Calculated properties

r2SCAN+rVV10 predicts that the reaction pyrrole → NC4H4* + H* (by N-H scission, opening one of the surface's Si-O bonds) on methylated amorphous SiO<sub>2</sub> as a model for SiOCH, with 2.8 Si–CH<sub>3</sub> nm⁻² and 1.4 OH nm⁻² (simulation cell cross-section 1.45 nm²) (remark: not checked against measurements; one patch of a glass that a learned potential made; the slab may have a lower form) has a reaction energy (from the separated reactants to the adsorbed products) of 1.09 eV. HSE06 on r2SCAN geometries predicts that an O atom (bonded to 1 In and 3 Ga at 1.95 to 2.27 Å) in amorphous In-Ga-O with In:Ga = 2:1 (defect-free, melt-quenched sample 2) (remark: such values missed their lab check; a learned potential made the glass) has a quadrupole coupling C_Q of ¹⁷O of -2.56 MHz. r2SCAN on HSE06 geometries predicts that Fe<sub>Al</sub> in alpha-Al<sub>2</sub>O<sub>3</sub> (space group R-3c) (charge -2, spin 3/2, about C3 symmetry, nucleus: O with 3 Al at 1.77 to 1.87 Å and 1 Fe at 2.02 Å, 2.02 Å from the atom with the most spin, mean of 3 alike) has a quadrupole coupling eQVzz/h of ¹⁷O of 2.03 MHz and a net spin on the atom (in its Voronoi cell) of 0.028 electrons. HSE gives H on O's site in a stack of amorphous HfO2 and amorphous SiO2 between TiN(001) electrodes with 1.7 more O per nm² (interface 1 (with the amorphous HfO<sub>2</sub>), 2.1 Å from the electrode's outermost plane, site with 2 Hf + 1 Ti neighbours, 8.6×10¹³ per cm²) (remark: one site in one model; not checked against measurements) a formation energy at the electrode's Fermi level (against H2 molecules and O2 molecules) of 5.03 eV. LAK on r2SCAN geometries predicts that an O atom (bonded to 2 In and 1 Ga; 3.42 Å from the defect) at interstitial H (charge +1; as a hydroxyl; nearest metals Zn at 2.6 Å, In at 2.6 Å, In at 2.7 Å, Ga at 3.3 Å and Ga at 3.6 Å) in low-density a-InGaZnO<sub>4</sub> (ρ = 4.75 g/cm³) (remark: such values missed their lab check; a learned potential made the glass; includes a lasting rearrangement of the glass) has a quadrupole coupling C_Q of ¹⁷O of 5.76 MHz. rev-vdW-DF2 gives an ordered monolayer of the phosphonic acid C18H39O3P (R-PO(OH)2 → RPO3H* + H*, R = octadecyl, H* on a surface anion) on clean monoclinic HfO<sub>2</sub>(001) (molecules packed at 2.53 per nm², 2 to a cell) (remark: not checked against measurements; protons moved, so the layer isn't quite the equation's product; includes a rearrangement of the surface) a reaction energy per molecule (from the uncoated surface and the gas, negative if favourable) of -5.07 eV and a reaction energy per area (from the uncoated surface and the gas, negative if favourable) of -12.8 eV/nm². optB88-vdW//r2SCAN+rVV10 gives the reaction SiCl4 → SiCl3* + Cl* on bare Ge(100), with buckled dimers (p(2×2)) (1.28 nm² cell) (remark: r2SCAN+rVV10 missed its lab check on barriers; a lower path may exist) an activation barrier (from the adsorbed state) of 0.50 eV and a transition-state energy (relative to the separated reactants) of -0.03 eV. RPBE//rev-vdW-DF2 gives adsorbed Al(CH<sub>3</sub>CH(CH<sub>2</sub>)CH<sub>3</sub>)I on Al<sub>3</sub>Sc(111) with mixed Al/Sc termination (remark: the same calculation in rev-vdW-DF2 missed its lab check) a formation energy (against Al(s), CH4(g), HI(g) and H2(g)) of 1.50 eV.